According to r²SCAN, Na2Sc2TiS6 [C2/m] has a me* of 1.40 m_0.
At the r²SCAN level, CsCmMo2O8 [Pccm] shows a me* of 3.60 m_0.